Calculated properties

the second transition state in the aqueous cleavage of the Si-O bond of Si(C3H7)(OH)2-OSiH3 (a cluster model of a low-k film or a silane's monolayer) by HF, 3 further explicit waters, etchant at 1 mol/L, associative path; at this point: H transfer by ωB97M-V/SMD//B3LYP-D4 => WBI(Si–O_leaving) 0.41, IAO charge on the central Si atom 1.81 e, IAO partial charge of the leaving oxygen atom -0.92 e